Computed values

With DFT (r2SCAN), we obtain for Al2 Co3 O8 in R-3m, #166 a volume of 9.2 Å³ per atom.
With r²SCAN+rVV10, we obtain for the (100) surface of TlGaSe2 in I4/mcm a surface energy of 0.34 J/m².
With the study of a defect (r²SCAN+rVV10, against HSE06's band edges), we obtain for the hydrogen interstitial (H_i) in Al1 In1 Sb2 in I-42d, #122 a defect's formation energy in mid-gap, under the growth that favours it of 1.79 eV.
With DFT (r2SCAN), we obtain for Ti35N36 in P-31m a bulk modulus of 289 GPa.
Calculations on tellurium disulfide in P-3, #147 with r²SCAN+rVV10 yield a volume of 25.5 Å³ per atom.
With DFT (r2SCAN), we obtain for Cu2 Ge1 Si1 Ti2 in P4/nmm, #129 (remark: −0.45 eV on another face) an adsorption energy of H by r2SCAN of -0.08 eV.
With DFT (r2SCAN), we obtain for Ge7 Hf6 Pt7 Sc1 in R3, #146 a bulk modulus of 148 GPa.
With r²SCAN+rVV10, we obtain for Cr1 O12 Te3 in P21, #4 a formation energy of -1.18 eV per atom.